We ran PET-MAD-S 1.6 (machine-learned potential) on Be2HgZnTeSe3 [Cm] (-0.8% biaxial strain in the (001) plane) and found that its energy relative to the unstrained cell is 1.020 meV/atom and its mean in-plane stress, positive in tension is -0.871 GPa.
We ran MACE-MPA-0 (machine-learned potential) on Y4Au4SiGe3 [No. 8] (-1.2% biaxial strain in the (010) plane) and found that its energy relative to the unstrained cell is 2.698 meV/atom and its mean in-plane stress, positive in tension is -1.734 GPa.